Simulation summary

Crystal & Symmetry & System & Method & Interatomic distance for the most elongated Co–Co neighbor pair under 0% tensile strain [Å] & Interatomic distance for the most elongated Co–Co neighbor pair under 1% tensile strain [Å] & Interatomic distance for the most elongated Co–Co neighbor pair under 2.5% tensile strain [Å] & Interatomic distance for the most elongated Co–Co neighbor pair under 5% tensile strain [Å] & Interatomic distance for the most elongated Co–Co neighbor pair under 6.2% tensile strain [Å] & Interatomic distance for the most elongated Co–Co neighbor pair under 7.5% tensile strain [Å] \\
\hline
Co & P6$_{3}$/mmc & under a constant hydrostatic tension of 2 GPa, in tension along [2-1-10], other stresses relaxed, stress and strain counted from the hydrostatic state & DFT-PBEsol & 2.464 & 2.489 & 2.526 & 2.587 & 2.618 & 2.649 \\